Simulation summary

| crystal | system | method | remark | E_ads (negative for stable adsorption) [eV] |
|---|---|---|---|---|
| RuCp2 adsorbed on amorphous SiO2 with 4.1 F per nm² | non-dissociative adsorption, θ = 0.69 nm⁻² | RPBE-D3//r²SCAN+rVV10 | not checked against measurements; one small patch, and a learned potential made the glass; the surface is metastable, as it has a lower form | -0.57 |